Task: estimate the B2GP-PLYP-D3(BJ)//ωB97X-D3(BJ) result for the gas-phase dissociative ionization e⁻ + HfCl3(NEt2) → HfCl3 + NEt2⁺ (rearranged) + 2 e⁻ (remark: not checked against measurements).
Answer: thermochemical threshold energy at 0 K 9.44 eV

Q: What does ωB97M-V//ωB97X-D3(BJ) give for gaseous SeH(OEt) (name: ethoxohydridoselenium)?
A: The Se 4p share of the extra electron's orbital in the relaxed anion is 85 %, the O 2p share of the extra electron's orbital in the relaxed anion is 9 % and the root-mean-square radius of the extra electron's orbital in the relaxed anion is 1.7 Å.

Task: estimate the r2SCAN+rVV10 result for the reaction SiMe2(C2H4CF3)(NMe2) → C7H15F3NSi* + H* (by C-H scission; SiMe2(C2H4CF3)(NMe2) = (dimethylamino)dimethyl(3,3,3-trifluoropropyl)silane) on bare Ru(0001) (1.01 nm² cell) (remark: crowded by its periodic images).
Answer: Bader charge of the reacting Ru atom at the transition state 0.06 e, Bader charge of the reacting C atom at the transition state -0.96 e and Bader charge of the reacting H atom at the transition state -0.02 e

Q: What does r2SCAN+rVV10 give for the rutile polymorph of TiO2 (P42/mnm phase, (001) film at 50% of the coherency strain on RuO2, ideal rutile frame with a ≤ b) (remark: this method missed its lab check; r2SCAN+rVV10 missed a lab check of how strain shifts anatase's soft mode; undoped rutile TiO2 comes out much too soft)?
A: The soft-mode frequency along a is 136 cm-1, the soft-mode frequency along b is 136 cm-1, the soft-mode frequency along c is 129 cm-1, the soft-mode share of the ionic permittivity along a is 0.97, the soft-mode share of the ionic permittivity along b is 0.97 and the soft-mode share of the ionic permittivity along c is 1.

Task: estimate the rev-vdW-DF2 result for the loss of one H atom from adsorbed CH3COH to the Rh(111) surface, leaving CH2COH* and H* (remark: this method missed its lab check).
Answer: activation barrier from the adsorbed reactant 0.49 eV

Q: What does scalar-relativistic CCSD(T) give for a single gas-phase pair of neutral Ar and Mn atoms (head-on impact, CM-frame energies, lowest electronic state obtained) (remark: not checked against measurements)?
A: The distance of closest approach (at 1000 eV) is 0.4807 Å and the distance of closest approach (at 3000 eV) is 0.3213 Å.

Task: estimate the PBEsol (partly with r2SCAN force constants) + T-matrix and Boltzmann transport result for Sb on Al's site in wurtzite AlN (P63mc) (charge -2, no free-carrier scattering, 1e20 defects/cm³) (remark: the same calculation in r2SCAN missed its lab check on dopants that give free carriers; from a small supercell, whose images affect the defect strongly).
Answer: mean phonon-defect scattering rate from the mass change alone (2 THz) 2.4 ns⁻¹, mean phonon-defect scattering rate from the mass change alone (3 THz) 25 ns⁻¹, mean phonon-defect scattering rate from the mass change alone (4 THz) 240 ns⁻¹, mean phonon-defect scattering rate from the mass change alone (6 THz) 100 ns⁻¹, mean phonon-defect scattering rate from the mass change alone (8 THz) 65 ns⁻¹ and mean phonon-defect scattering rate from the mass change alone (12 THz) 65 ns⁻¹

Task: estimate the r2SCAN + Landauer transport result for the Mo(110)/TiN(001)/Mo(110) stack (bcc Mo, 6 atomic planes of rocksalt TiN) (films in order from the bottom, supercell of 7/5/7 surface cells, strained ≤ 2.6% to match, close-packed rows of each film at 9° then 9° to those of the film below) (remark: this method missed its lab check on sharp joins of pure metals; an idealized interface).
Answer: specific resistance 1.48 fΩ m², mean electron reflection probability 64.3 % and Landauer conductance per area 0.4335 ×10¹⁵ S/m²

Q: What does HSE06 on r2SCAN geometries give for an O atom (bonded to 2 In and 2 Ga; 3.44 Å from the defect) at interstitial H (charge +1; as a hydroxyl; nearest metals In at 2.6 Å, Ga at 2.8 Å, In at 2.8 Å, Ga at 3.0 Å and Ga at 3.0 Å) in a-In-Ga-O (cation ratio In:Ga = 1:1) (remark: such values missed their lab check; a learned potential made the glass)?
A: The quadrupole coupling C_Q of ¹⁷O is 4.31 MHz.

Q: What does DD-r2SCAN give for a germanium–vacancy defect pair (Ge_Si–V_N) in β-silicon nitride (P63/m, No. 176) (N site with 3 Si ligands, mean bond length 1.74 Å, net spin moment 0 μB when the charge is +1 and 1 μB when it is 0, metastable geometry at charge 0) (remark: such barriers missed their lab check, and real ones can be far lower)?
A: The Marcus capture barrier (electron capture at charge +1) is 1.27 eV.

Task: estimate the LAK ΔSCF on r2SCAN geometries result for a Zn atom (neighbours O at 1.89, 1.95 and 2.01 Å; H at 1.64 Å; nearest metal Zn at 3.06 Å; 1.64 Å from the defect) at interstitial H (charge -1; as H on metal; nearest metals Zn at 1.6 Å, Zn at 1.8 Å, Zn at 1.9 Å, Zn at 3.3 Å and Zn at 3.4 Å) in a-Ga-Zn-O (cation ratio Ga:Zn = 1:5) (remark: not checked against measurements; a learned potential made the glass; usually not the lowest form at this charge; without the cell's charged background, about 0.2 eV higher per unit of positive charge).
Answer: core-level Zn 2p binding-energy shift (relative to its element's mean in the defect-free film) -0.12 eV

Task: estimate the PBE0-D3(BJ)//ωB97X-D3(BJ) result for the gas-phase protolysis NiCp2 + CH3OH → Ni(CH3O)Cp + CpH (remark: the same calculation in ωB97M-V missed its lab check on transition metals' reaction enthalpies).
Answer: reaction enthalpy at 298 K 95.2 kJ/mol

Task: estimate the r²SCAN result for rock salt-type Al0.75Sc0.25N:B (2.08% of cations) (cell and ions relaxed to zero stress, single Al35Sc12BN48 SQS cell) (remark: not checked against measurements).
Answer: lattice constant a 4.178 Å

Task: estimate the r²SCAN result for the Mo (bcc)–PdAl (B20) heterojunction with (110)/(001) interface planes (from bottom to top, interface supercell of 20:6 surface cells, strain no more than 0.9%, close-packed rows 5° off those of the crystal before) (remark: this method missed its lab check; an idealized interface).
Answer: work of adhesion (between the lower Mo and the upper PdAl) 2.90 J/m²

Task: estimate the ωB97X-D3(BJ) result for gaseous Ag(PH3)⁻ (singlet, in loosely held pieces, anion of: (phosphine)silver).
Answer: Ag-P distance 4.214 Å

Q: What does r²SCAN give for an O atom (bonded to 3 Zn at 1.86 to 1.92 Å) (the higher in coupling of 2 such) in a-InGaZnO (In:Ga:Zn = 1:3:6) (quenched structure 1, no defects) (remark: such values missed their lab check; a learned potential made the glass)?
A: The quadrupole coupling C_Q of ¹⁷O is 4.51 MHz and the field-gradient asymmetry η is 0.53.

Q: What does DD-r2SCAN give for a carbon–vacancy defect pair (C_O–V_O) in monoclinic hafnium dioxide (most favourable atomic arrangement for each defect charge) (remark: the supercell may bias an open shell's anisotropy; not checked against measurements)?
A: The lowest principal value of the elastic dipole (positive if it expands the crystal) (charge -1, Fermi level at the valence band top) is 3.7 eV, the middle principal value of the elastic dipole (positive if it expands the crystal) (charge -1, Fermi level at the valence band top) is 5.9 eV and the highest principal value of the elastic dipole (positive if it expands the crystal) (charge -1, Fermi level at the valence band top) is 11.1 eV.

Task: estimate the r²SCAN result for In on As's site near the interface of Al2O3 on In-terminated InAs(001) (5.1 Å into the InAs from interface 1, the upper cation-terminated (001) face of InAs against Al2O3, at a site bonded to 4 In) (remark: one site in one model; one charge is only metastable; the same calculation in HSE06 missed its lab check).
Answer: transition level above valence band of InAs (-1/-2) 0.71 eV

Q: What does r²SCAN give for an In atom (neighbours O at 2.01, 2.07, 2.11 and 2.14 Å; nearest metal In at 3.14 Å; 2.53 Å from the defect) at an O vacancy (charge +1; the missing O was bonded to 3 In and 1 Zn; nearest metals In at 2.1 Å, In at 2.5 Å, Zn at 2.6 Å, In at 2.9 Å and Zn at 3.4 Å) in a-In-Zn-O (cation ratio In:Zn = 1:1) (remark: a learned potential made the glass; it may ionize in a larger cell; this form is never the stable one in HSE06)?
A: The net s spin on the atom (in its PAW sphere) is 0.008 electrons, the net p spin on the atom (in its PAW sphere) is 0.006 electrons and the net d spin on the atom (in its PAW sphere) is 0.005 electrons.

Task: estimate the r²SCAN result for an In atom (neighbours O at 2.09, 2.10, 2.12, 2.16 and 2.24 Å; nearest metal In at 3.06 Å; 2.15 Å from the defect) at an O vacancy (charge +1; the missing O was bonded to 3 In and 1 Zn; nearest metals In at 1.8 Å, In at 2.2 Å, Zn at 2.2 Å, In at 2.8 Å and In at 3.6 Å) in a-In-Zn-O (cation ratio In:Zn = 2:1) (remark: not checked against measurements; a learned potential made the glass; it may ionize in a larger cell; this method's Ga and In couplings were 30 to 70% too small in two measured radicals; the isotropic part lacks core polarization; this form is never the stable one in HSE06).
Answer: isotropic ¹¹⁵In hyperfine coupling 338 MHz, principal ¹¹⁵In hyperfine value (smallest in size) 317 MHz, principal ¹¹⁵In hyperfine value (middle in size) 319 MHz and principal ¹¹⁵In hyperfine value (largest in size) 379 MHz

Task: estimate the rev-vdW-DF2 result for Nb on Hf's site beside a vacancy of S in free-standing monolayer 1T-HfS2 (remark: such values missed their lab check).
Answer: transition level above valence band (+2/+1) 0.51 eV, transition level below conduction band (+2/+1) 0.71 eV, transition level relative to the vacuum level (+2/+1) -6.01 eV, transition level above valence band (+1/0) 0.90 eV, transition level below conduction band (+1/0) 0.33 eV and transition level relative to the vacuum level (+1/0) -5.62 eV

Q: What does HSE06-D3(BJ)//r2SCAN+rVV10 give for the etch step (*Si)SiF3 + HF(g) + NH3(g) → *SiH + NH3(g) + SiF4(g) (HF breaking the last Si-Si back bond, with NH3 as the proton's relay; once the site has reacted with 2 HF) on H/Si(110) at a coverage of one H on every top-layer Si atom (1.25 nm² supercell) (remark: its k-points omit Γ, so the gap may be too wide)?
A: The calculated gap of the thin slab with its surface states (before the step) is 2.50 eV, the highest occupied level of the slab (before the step, relative to vacuum) is -5.80 eV and the lowest unoccupied level of the slab (before the step, relative to vacuum) is -3.30 eV.

Q: What does scalar-relativistic MP2 give for a single gas-phase pair of neutral K and Tl atoms (pair energy minus the sum of the isolated-atom energies, lowest state found) (remark: not checked against measurements; lacks spin-orbit coupling, which matters here)?
A: The interaction energy (1 Å apart) is 179.2 eV, the interaction energy (1.1 Å apart) is 120.2 eV, the interaction energy (1.2 Å apart) is 82.02 eV, the interaction energy (1.3 Å apart) is 56.69 eV, the interaction energy (1.4 Å apart) is 39.59 eV and the interaction energy (1.5 Å apart) is 27.91 eV.

Task: estimate the r2SCAN with HSE06 band edges result for I on Ge's site in zinc-blende GeSi (F-43m) (remark: such peaks were too low in GaN).
Answer: emission peak if radiative (electron capture at charge +2) 0.70 eV